DFT results

PBEsol+SOC run on delafossite copper indium oxide, rhenium atom occupying an indium lattice site (Re_In), 1-in-7 replacement (remark: doubtful: the moment doesn't fit the electron count, so bands are partly filled on this k-mesh) finished: total spin moment per cell = 2.598 μB, maximum spin magnetic moment on a single atom = 2.062 μB, magnitude of the largest atomic orbital magnetic moment = 0.066 μB
r2SCAN run on Co2AlSi2 (P-3m1), arsenic atom occupying a cobalt lattice site (As_Co), 1-in-12 replacement finished: D(E) averaged from about 0.4 eV below to about 0.4 eV above EF = 0.259 states/eV per atom
r2SCAN+rVV10 run on ZrNb2N3 (P-6m2) finished: D(E) averaged from about 0.4 eV below to about 0.4 eV above EF = 0.292 states/eV per atom
r2SCAN run on CoRhF6 (R-3), (11-20) surface plane, 12.4 Å thick film finished: maximum spin magnetic moment on a single atom = 3.030 μB
PBEsol+D3(BJ) run on AsP3, atomically thin sheet (remark: doubtful) finished: conduction band minimum below the vacuum level = 4.13 eV
r2SCAN run on YCuW2O8 (P2/c), nickel atom occupying a copper lattice site (Ni_Cu), 1-in-4 replacement finished: a-axis lattice constant = 4.989 Å, b-axis length = 5.876 Å, c-axis lattice parameter = 10.89 Å, ⟨d⟩ from the doped site to its 4 NNs = 2.083 Å, relative change in volume per atom = -0.419 %
PBEsol run on Nb6CoRh (Pm-3) finished: ΔEf = -0.17 eV per atom
PBEsol run on NaO (sodium peroxide) (P63/mmc), (11-20) surface plane, 5.5 Å thick film finished: calculated VBM–CBM gap = 1.61 eV
r2SCAN run on NaLi2MoF6 (R-3), chlorine atom occupying a fluorine lattice site (Cl_F), 1-in-24 replacement finished: total spin moment per cell = 12 μB, maximum spin magnetic moment on a single atom = 1.982 μB
HSE06 run on wurtzite aluminum arsenide finished: elastic tensor component C33 = 158.1 GPa, elastic tensor component C44 = 35.57 GPa, Poisson's ratio (Hill) = 0.261, polycrystalline longitudinal sound velocity = 6.008 km/s, polycrystalline transverse sound velocity = 3.417 km/s, Debye temperature from elastic constants = 398.0 K [experiment: AlAs (F-43m): longitudinal speed of sound = 5.7 km/s (approximate, derived from GaAs/AlAs superlattice line frequencies with elastic model, along growth axis, Raman folded acoustic phonons); AlAs (cubic, F-43m): Debye temperature = 417 K (300 K); AlAs (zincblende, F-43m): Poisson's ratio = 0.3]
LDA run on BiSb2GaSe6, sheet finished: conduction band minimum below the vacuum level = 5.04 eV
r2SCAN+D4 run on Ba2Sr8Mg (C2/m) (remark: doubtful: it includes the strain energy of another functional's geometry) finished: ΔEf = 0.03 eV per atom
PBEsol run on ordered Sc0.125In0.125Al0.75N (P3m1), neutral scandium on the indium site (Sc_In), vs. pure elements, 64 atoms/cell finished: formation enthalpy = -3.98 eV
r2SCAN run on Ir2Zn2Ga (P4/mbm) finished: D(E) averaged from about 0.4 eV below to about 0.4 eV above EF = 0.263 states/eV per atom
PBEsol run on Ga7P6As (Cm), sulfur atom occupying a phosphorus lattice site (S_P) (site 4 of 6), 1-in-12 replacement (remark: doubtful: it relaxed to a cell whose proportions differ from the given one's by over 8%) finished: energy of substitution = 0.48 eV
r2SCAN run on Hf4AuZnC2 (P-6m2) finished: a-axis lattice constant = 3.269 Å, c-axis lattice parameter = 14.12 Å